[r2SCAN] orthorhombic Pt4La4Sb3As in Imm2, no. 44 (remark: doubtful: the cell and its end members may not have kept one structure): excess enthalpy over a mechanical mixture of P63/mmc LaPtAs and P63/mmc LaPtSb = 8.694 meV atom⁻¹